crystal & symmetry & case & functional & remark & isotropic ²⁹Si hyperfine coupling a [MHz] & axial ²⁹Si hyperfine coupling b (A∥ = a + 2b) [MHz] \\
\hline
4H-SiC & P63mc & Ga on Si's site next to Mg on Si's site, 4H polytype, charge 0, spin 3/2, on the hexagonal site of Si and the quasi-cubic site of Si, about Cs symmetry, nucleus: Si with 4 C at 1.85 to 1.88 Å, 5.02 Å from the atom with the most spin, mean of 2 alike & PBEsol on HSE06 geometries & the isotropic part lacks core polarization & 5.80 & -0.30 \\
zinc-blende SiGe & F-43m & P on Ge's site next to interstitial O, an ordered alloy, charge 0, spin 1/2, about Cs symmetry, nucleus: Si with 1 P at 2.31 Å and 3 Ge at 2.39 to 2.41 Å, 2.31 Å from the atom with the most spin & r2SCAN on HSE06 geometries & this charge is never the stable one; probably depends on the cell's size; sensitive to the k-mesh; the isotropic part lacks core polarization & -33.1 & -3.67 \\
diamond cubic silicon & - & defect pair of a sodium interstitial defect and zinc on a lattice site, charge 0, spin 1/2, about Cs symmetry, nucleus: Si with 4 Si at 2.35 to 2.36 Å, 6.05 Å from the atom with the most spin & PBEsol on HSE06 geometries & probably depends on the cell's size; the isotropic part lacks core polarization & -4.96 & -3.26 \\
quartz (silica) & P3$_2$21, no. 154 & defect pair of sulfur at the oxygen position and nitrogen at the oxygen position, charge 0, spin 1/2, about C1 symmetry, nucleus: Si with 3 O at 1.60 to 1.61 Å and 1 S at 2.09 Å, 4.33 Å from the atom with the most spin & hybrid DFT (HSE06) & the isotropic part lacks core polarization & -4.34 & -1.27 \\
HfSiO4 & I41/amd & vanadium (V, which isn't a vacancy) on Hf's site, charge -2, spin 3/2, about C2v symmetry, nucleus: Si with 4 O at 1.60 to 1.64 Å, 3.49 Å from the atom with the most spin, mean of 2 alike & PBEsol on HSE06 geometries & the isotropic part lacks core polarization & -2.25 & -0.33 \\
sinoite (disilicon dinitride oxide) & - & defect pair of fluorine at the oxygen position and boron at the silicon position, charge -1, spin 1/2, about C1 symmetry, nucleus: Si with 1 F at 1.69 Å and 3 N at 1.79 to 1.91 Å, with the most spin & r2SCAN on HSE06 geometries & this charge is never the stable one; the isotropic part lacks core polarization & -1022 & -44.4 \\